Calculated properties

NbWS4 [P-6m2], neutral Nb vacancy, 24-atom cell, from the pure elements by vdW-DF-cx (remark: doubtful: it includes the strain energy of another functional's geometry) => formation energy 5.68 eV
rock salt scandium(III) nitride (001) surface, 18.0-Å-thick slab by PBE => vacuum work function 3.24 eV
AlBNP [P-6m2], neutral B-on-P antisite, 48-atom cell by PBE+D3(BJ) => net spin magnetisation per cell 0.084 μB, maximum local spin moment 0.010 μB
SnGeO4 (010) surface [P21/c], 9.3-Å-thick slab by HSE03 => ionisation energy 9.19 eV
galena (lead monosulfide), (001) surface, 8.9-Å-thick slab by HSE06 => calculated E_g (direct) 1.440 eV [expt.: bulk PbS (rocksalt, Fm-3m): smallest direct gap 0.41 eV (300 K)]
C15 ZrV2 [Fd-3m], Nb substituting for Zr, 1 in 8 by PET-OMat-S (machine-learned potential) => substitutional energy -0.19 eV
Bi2Te2Se [R-3m], neutral Te vacancy, 35-atom cell by PBE+D3(BJ) => average outward relaxation of the first-neighbor shell around the defect -0.182 angstrom, maximum atomic displacement in the host lattice 0.219 angstrom
B2CTe [P3m1], sheet, 1L by r2SCAN (remark: doubtful: it includes the strain energy of another functional's geometry) => formation energy 0.81 eV per atom